We ran r²SCAN on half-Heusler MnNiAs and found that its shear modulus is 50 GPa and its Young's modulus is 132 GPa.
We ran r²SCAN on ScMgPd in P-62m and found that its shear modulus is 16 GPa and its Young's modulus is 44 GPa.
When TaRhSi in Pnma, orthorhombic is calculated with r²SCAN, the shear modulus is 131 GPa and the Young's modulus is 336 GPa.
When LaScNiP$_{2}$ in P6$_{3}$mc, hexagonal is calculated with r²SCAN, the shear modulus is 70.1 GPa and the Young's modulus is 174 GPa.
When LaWN3 in R3c is calculated with r²SCAN, the shear modulus is 57 GPa and the Young's modulus is 155 GPa.
We ran r2SCAN+rVV10 on HgAuI3 in Cc and found that its shear modulus is 6 GPa and its Young's modulus is 15 GPa.
When CsNaH$_{2}$ in Cmcm, orthorhombic is calculated with r²SCAN, the shear modulus is 8 GPa and the Young's modulus is 20 GPa.
We ran r²SCAN on Ti2TcGa in Fm-3m and found that its shear modulus is 65 GPa and its Young's modulus is 172 GPa.
We ran r2SCAN+rVV10 on RbNi$_{3}$AlO$_{8}$ in R3m, rhombohedral and found that its shear modulus is 34 GPa and its Young's modulus is 87 GPa.
When HoTiTa$_{3}$C$_{5}$ in R3m, rhombohedral (nonmagnetic calculation) is calculated with PBE, the shear modulus is 191 GPa and the Young's modulus is 461 GPa.
We ran r²SCAN on purple plague (AuAl$_{2}$) in Fm$\bar{3}$m, cubic and found that its shear modulus is 43 GPa and its Young's modulus is 114 GPa.
We ran r²SCAN on CrB-type VB and found that its shear modulus is 247 GPa and its Young's modulus is 577 GPa.
When AgTaWO$_{6}$ in R3, rhombohedral is calculated with r²SCAN, the shear modulus is 26 GPa and the Young's modulus is 74 GPa.
When BeNi2F6 in P42/mnm is calculated with r²SCAN, the shear modulus is 53 GPa and the Young's modulus is 140 GPa.
We ran r2SCAN+rVV10 on Ag2HgSnS4 in Pmn21 and found that its shear modulus is 12 GPa and its Young's modulus is 34 GPa.
We ran r²SCAN on Ni6BeSi2 in P-62m (no spin) and found that its shear modulus is 83 GPa and its Young's modulus is 221 GPa.
We ran PBE on Ti$_{3}$Ni$_{4}$Al in P4/mmm, tetragonal and found that its shear modulus is 36 GPa and its Young's modulus is 100 GPa.
We ran r2SCAN+rVV10 on HgCdTe2 in Pbam and found that its shear modulus is 11.5 GPa and its Young's modulus is 30.3 GPa.
When orthorhombic LiO$_{2}$ is calculated with r²SCAN, the shear modulus is 37.7 GPa and the Young's modulus is 92 GPa.
When Hf$_{3}$Pb in R3m, rhombohedral is calculated with r²SCAN, the shear modulus is 38 GPa and the Young's modulus is 102 GPa.
When RbSbO$_{3}$ in R$\bar{3}$, rhombohedral is calculated with r2SCAN+rVV10, the shear modulus is 37 GPa and the Young's modulus is 95 GPa.
When CuRh2O6 in Pnnm (no spin) is calculated with r²SCAN, the shear modulus is 85.4 GPa and the Young's modulus is 223 GPa.
We ran r²SCAN on BaScO$_{2}$F in P4/mmm, tetragonal and found that its shear modulus is 80 GPa and its Young's modulus is 199 GPa.
We ran r²SCAN on Gd$_{2}$In in P6$_{3}$/mmc, hexagonal and found that its shear modulus is 26 GPa and its Young's modulus is 67 GPa.
We ran PBE on ZrTaW in Imma, orthorhombic and found that its shear modulus is 59 GPa and its Young's modulus is 160 GPa.
We ran r²SCAN on YbNiIn$_{2}$ in Cmcm, orthorhombic and found that its shear modulus is 34 GPa and its Young's modulus is 89 GPa.
We ran r²SCAN on HfGaSi in Cmcm, orthorhombic and found that its shear modulus is 85.6 GPa and its Young's modulus is 210 GPa.
We ran r²SCAN on CrO(OH) in Pmn21 and found that its shear modulus is 115 GPa and its Young's modulus is 284 GPa.
When CsReF$_{5}$ in C2/m, monoclinic is calculated with r²SCAN, the shear modulus is 16 GPa and the Young's modulus is 40 GPa.
When VCoNi$_{2}$ in Cmcm, orthorhombic is calculated with r²SCAN, the shear modulus is 106 GPa and the Young's modulus is 274 GPa.
When K3Zn2F7 in I4/mmm is calculated with r2SCAN+rVV10, the shear modulus is 29 GPa and the Young's modulus is 76 GPa.
When NaLiCo$_{2}$O$_{4}$ in P6$_{3}$/mmc, hexagonal is calculated with r2SCAN+rVV10, the shear modulus is 101 GPa and the Young's modulus is 253 GPa.